| Crystal | Space group | Functional | Plasma energy of the free electrons [eV] |
|---|---|---|---|
| Pd4Zn intermetallic | R-3m, #166 | r²SCAN, from the optical spectrum | 5.78 |